Calculated properties

Crystal, Symmetry, Functional, G₀W₀ valence-band complexity factor, G0W0 hole effective mass along the lightest direction [m_e], G₀W₀ quasiparticle hole mass in the direction of largest mass [m_e], Assured p-type complexity factor calculated with G0W0, Assured G0W0 hole DOS effective mass [m_e]
chalcopyrite GeSb₂Zn, -, G0W0 from r²SCAN, 1.0, 0.27, 0.30, 1.0, 0.28
BaIn₂P₂, #166, G0W0 from r²SCAN, 1.6, 0.08, 0.45, 1.6, 0.24
ZrO2, P42/nmc, G0W0 from r²SCAN, 12.6, 0.98, 3.20, 3.2, 3.73
AlGeO3, P-3, G0W0 from r²SCAN, 1.7, 0.54, 4.54, 1.7, 1.91